| Formula | Space group | System | Method | Remark | Result | lab value |
|---|---|---|---|---|---|---|
| NaLi4Zn3F12 | Im-3 | - | HSE06 | - | maximum absolute site-projected moment within Zn spheres 0.11 μB | - |
| Nb3IrRb2O12 | R-3m | - | r2SCAN | - | electric field gradient Vzz at Ir -15.7 ×10²¹ V/m²; quadrupole asymmetry parameter for iridium 0.00 | - |
| cubic C(110)/cubic Rb2SnCl6(110) stack | - | - | r²SCAN+rVV10 | - | W_sep 0.17 J/m²; interfacial dipole 0.03 eV | - |
| AuPd4Mn | Cmmm | 197Au Mössbauer spectroscopy | r2SCAN | - | quadrupole splitting ΔEQ of Au -1.04 mm/s; electric field gradient Vzz at Au -9.71 ×10²¹ V/m²; quadrupole asymmetry parameter for gold 0.25 | - |
| Sc2FePdC | P4/mmm | - | r²SCAN+SOC | - | orbital magnetic moment of iron with spins along c 0.042 μB; m_orb(Fe) for M ∥ a 0.021 μB | - |
| MgRbCs2F6 | Fm-3m | - | r2SCAN | - | electric field gradient Vzz at F 7.80 ×10²¹ V/m²; quadrupole asymmetry parameter for fluorine 0.20 | - |
| IrPtSr2O6 | C2/m | - | r²SCAN+SOC | - | orbital contribution to the Ir magnetic moment with spins oriented along [1 0 −0.59] 0.067 μB; m_orb(Ir) for M ∥ b 0.032 μB | - |
| UCsS2 | P6_3/mmc | - | r²SCAN+rVV10 | - | cohesive energy of the solid 5.00 eV per atom; DOS at EF 0.17 per eV per atom; band-structure Sommerfeld coefficient γ_band 1.64 mJ/(mol K²); theoretical density 6.04 g/cm^3 | - |
| SnRhS | P2_1/c | tin monovacancy | HSE06 | further charges may be stable | charge-state transition level (0/−1) referenced to the VBM 0.13 eV; charge-state transition level (0/−1) under the CBM 0.42 eV | - |
| Ni9MnV2 | P4/mmm | - | r²SCAN+SOC | - | orbital magnetic moment of manganese with spins along c 0.015 μB; m_orb(Mn) for M ∥ a 0.014 μB | - |
| Cu2Sr4O7 | P2_1/c | p-type conduction | r²SCAN+SOC | The undoped crystal's own electrons and holes change the coefficient by 10 μV/K or more up to 10¹⁹ per cm³ at 900 K, and the second set's often at heavier doping and lower temperature too. Those values hang on the gap, and on giving electrons and holes the same relaxation time. r2SCAN usually makes a gap too narrow | thermoelectric power (TEP) at room temperature with doping of 1e+21 per cubic centimetre 88 μV/K | - |
| α-CuN3 | - | on the r2SCAN structure | G₀W₀@r²SCAN | - | computed band gap 2.79 eV | band gap = 4.17 eV |
| MnNi2 | Pnma | - | r²SCAN+SOC | - | orbital magnetic moment of manganese with spins along c 0.013 μB; m_orb(Mn) for M ∥ a 0.014 μB | - |
| In2AuPd5 | Pbam | 197Au Mössbauer spectroscopy | r2SCAN | - | quadrupole splitting ΔEQ of Au -1.34 mm/s; electric field gradient Vzz at Au -12.5 ×10²¹ V/m²; quadrupole asymmetry parameter for gold 0.18 | - |
| PtIr3V2 | Cmmm | - | r2SCAN | - | Curie temperature 207 K | - |
| Ga4Ir3NiSr2 | P-4m2 | - | r2SCAN | - | electric field gradient Vzz at Ni 0.37 ×10²¹ V/m² | - |
| Fe2Y2CP2 | C2/m | - | r²SCAN+SOC | - | orbital contribution to the Fe magnetic moment with spins oriented along [1 0.40 0.27] 0.051 μB; orbital contribution to the Fe magnetic moment with spins oriented along [−0.20 1 −0.52] 0.031 μB | - |
| SnFe2Sc6 | Immm | - | r²SCAN+SOC | - | MAE density 0.0048 MJ/m³; magnetocrystalline anisotropy energy 0.0028 meV per magnetic atom | - |
| 1L-GaSe contacted by Ga(010) | - | - | r²SCAN+rVV10 | - | ΔE_vac on adding the sheet -0.162 eV | - |
| Co2Sc2Ge | Immm | - | r2SCAN | - | mean spins by Hirshfeld partitioning (Co) 0.96 μB | - |
| AgPtPd2 | R-3m | - | r2SCAN | - | electric field gradient Vzz at Pt -3.50 ×10²¹ V/m²; quadrupole asymmetry parameter for platinum 0.00 | - |
| CrMoB3 | Cmcm | - | r²SCAN+SOC | - | m_orb(Cr) for M ∥ a 0.003 μB; orbital contribution to the Cr magnetic moment with spins oriented along [0 0.10 1] 0.002 μB | - |
| TaN(11-20) (P-62m)/bcc Na(100) stack | - | - | r²SCAN+rVV10 | - | contact potential 2.42 eV | - |
| Bi3Sr2Ba3 | P6_3/mcm | - | r²SCAN+rVV10 | - | enthalpy of formation -1.12 eV per atom | - |
| beta-VAgO3 | Cm | tungsten at the vanadium position, site 2a at 0.42 0 0.64, in equilibrium with the phases into which the crystal would decompose | r²SCAN with HSE06 band edges | further charges may be stable | charge-state +1 formation energy (EF at the VB maximum) -1.20 eV; charge-state 0 formation energy (EF at the VB maximum) 1.17 eV | - |
| orthorhombic Mo3Al2O12 | - | electrons in the conduction band | HSE06 | The electrons are so heavy that they may hop rather than move in bands, which the calculation assumes | maximum PF/τ at room temperature 6.4 ×10¹⁰ W/(m K² s); maximum PF/τ at 600 K 7.6 ×10¹⁰ W/(m K² s); maximum PF/τ at 900 K 7.4 ×10¹⁰ W/(m K² s) | - |
| NiAs-type CrSb | - | - | r²SCAN+SOC | - | orbital magnetic moment of chromium with spins along c 0.011 μB; m_orb(Cr) for M ∥ a 0.003 μB | - |
| CrAuS2 | R-3m | - | r2SCAN | - | electric field gradient Vzz at Au -47.2 ×10²¹ V/m²; quadrupole asymmetry parameter for gold 0.00; Au NQCC (absolute value) 624 MHz; position of the highest-frequency peak in the gold NQR spectrum 312 MHz | - |
| Mn4MoTi3 | P4/mmm | - | r2SCAN | - | convex hull distance ΔE_hull 71 meV/atom | - |
| BiDyK2Te4 | P2/m | - | r²SCAN+rVV10 | 4f levels left out | computed band gap with SOC 1.19 eV; computed lowest direct bandgap including spin-orbit interaction 1.28 eV | - |
| CrCo3S4 | Cm | - | r2SCAN | - | largest sphere-integrated spin magnetic moment 1.96 μB | - |
| Y3CuO6 | P-1 | Y on Cu's site, in equilibrium with the phases into which the crystal would decompose | r²SCAN with HSE06 band edges | - | charge-state 0 formation energy (EF at the VB maximum) 1.09 eV | - |